Calculated properties

We ran HSE06@PBE on SnHfS₄ (Cm) and found that its computed direct band gap is 1.296 eV.